Computed values

| Formula | Symmetry | System | Functional | Remark | Result |
|---|---|---|---|---|---|
| Ta2Se | P4/nmm | Gd substituting for Ta (14-fold site), 1 in 16 | rVV10 | doubtful | density of states within about 0.4 eV of the Fermi level 0.681 states/eV per atom; spin polarisation near the Fermi level 3.07 % |
| HfSnO4 | Pmmm | Bi substituting for Hf (site 2 of 2), 1 in 4 | TM | doubtful: it includes the strain energy of another functional's geometry | substitution energy 8.26 eV |
| La2PdGe2 | C2/m | Pt substituting for Pd, 1 in 6 | HSE06 | - | substitution energy -0.39 eV |
| La3LuO6 | Pm, no. 6 | Vac_La^0 (site 1 of 3), 30-atom host supercell, chemical potentials taken from the elemental phases | r2SCAN+D3(BJ) | - | formation energy 12.10 eV |
| β-Ti3Au | Pm-3n | Ta substituting for Au, 1 in 8 | r2SCAN | - | density of states within about 0.4 eV of the Fermi level 1.155 states/eV per atom |
| CaMgIn | P4/nmm | - | HISS | - | calculated band gap 0.00 eV |
| ReSeTe | - | As_Se (site 1 of 2) in a sheet, sublattice concentration 1/12 | r2SCAN | - | substitution energy 1.03 eV |
| V2W5 | - | slab cut parallel to the (001) plane, ~14 Å slab cut parallel to {310} of the cubic parent structure, with Ta occupying the outermost W sites | HSE06 | - | work function 3.68 eV |
| Ca3NSb | P63/mmc, no. 194 | As_Sb, sublattice concentration 1/6 | HSE06 | - | calculated widest gap near the Fermi level 1.252 eV; calculated gap between filled and empty levels 1.252 eV |
| NbIr3 | Pm-3m | Ru substituting for Nb, 1 in 8 | HSE06 | - | substitution energy 4.21 eV |
| Cd4HgMgS6 | Cm, no. 8 | Vac_S^0 (site 6 of 6), 36-atom host supercell, chemical potentials taken from the elemental phases | mBEEF | doubtful: it includes the strain energy of another functional's geometry | formation energy 2.86 eV |
| Al2S2Te | C2/m | - | r2SCAN+D3(BJ) | - | volume 23.7 Å³/atom |
| As2YbZn2 (11-20) surface | P-3m1, no. 164 | slab thickness = 4.1 Å | r2SCAN+SOC | doubtful: it includes the strain energy of another functional's geometry | surface energy 0.74 J/m2 |
| Hf2CN4 | P-3m1 | (10-11) surface, 11.3 Å film | rMS-RPBEl | doubtful: it includes the strain energy of another functional's geometry | surface energy 0.79 J/m2 |
| CdHgMg2Se4 (11-20) surface | P3m1, no. 156 | slab thickness = 10.7 Å | HSE06 | - | calculated band gap 2.19 eV |
| GeO3Zn ilmenite | - | Au_Ge, sublattice concentration 1/8 | vdW-DF-cx | doubtful: it includes the strain energy of another functional's geometry | substitution energy 6.23 eV |
| Zr2ZnAl | - | (010) film, about 8 Å thick (on the ordered crystal's own axes) | PBEsol | - | lattice constant a 4.150 Å; lattice constant b 10.86 Å; mean distance to the nearest neighbour 2.670 Å; height between the outermost atoms 6.415 Å |
| α-IrV (1 0 0) surface | - | slab thickness = 5.8 Å | PBEsol | - | work function 4.65 eV |
| In5Ga3As8 | Pm | neutral Ga-on-In antisite (site 2 of 5), 32-atom cell, from the pure elements | r2SCAN+rVV10 | - | formation energy -0.08 eV |
| AgCuZn2 (11-20) surface | R-3m, no. 166 | slab thickness = 6.9 Å | r2SCAN | doubtful: it includes the strain energy of another functional's geometry | surface energy 1.18 J/m2 |
| tetragonal AlPt3 | P4/mbm, no. 127 | Sc_Pt (site 3 of 3), sublattice concentration 1/24 | r2SCAN | doubtful: a label or description may not fit the structure that was computed | substitution energy -2.33 eV |
| AlPt4Sc2Si3 | P-4m2, no. 115 | Si_Sc^0, 40-atom host supercell, chemical potentials taken from the elemental phases | PBEsol | - | formation energy 3.74 eV |
| AsScSr | P4/nmm, no. 129 | Vac_Sc^0, 48 atoms/cell | TM | - | density of states within about 0.4 eV of the Fermi level 0.893 states/eV per atom |
| AuNi3Sn3 (0 1 0) surface | Cm, no. 8 | slab thickness = 6.0 Å | EV93 | - | density of states within about 0.2 eV of the Fermi level 0.672 states/eV per atom |